Calculated properties

gaseous ScH(NHMe)2 (name: hydridobis(methylamido)scandium) was studied in ωB97M-V//ωB97X-D3(BJ), where its Sc-centred 4s character of the orbital holding the additional electron in the structurally relaxed anion equals 32 %, its Sc-centred 3d character of the orbital holding the additional electron in the structurally relaxed anion equals 30 %, its excess-electron orbital weight outside the occupied free-atom shells (relaxed anion) equals 33 % and its RMS orbital radius of the additional electron in the relaxed negative ion equals 2.5 angstrom. Within r2SCAN, an O atom (neighbours Zn at 1.97 Å (which has 4 O), In at 2.17 Å (6 O), In at 2.17 Å (6 O), In at 2.22 Å (5 O)) in a-InZnO (In:Zn = 1:1) (pristine, quenched model 3) (remark: not checked against measurements; a learned potential made the glass) is found to have an initial-state contribution to the O 1s binding energy shift from the average over O atoms in the defect-free film of -0.06 eV.